* W3Mn (Fm-3m): HSE06 hybrid DFT ΔE<sub>f</sub> 0.32 eV per atom
* CaBiSe<sub>3</sub> (C2/m): r2SCAN meta-GGA ΔE<sub>f</sub> -0.97 eV per atom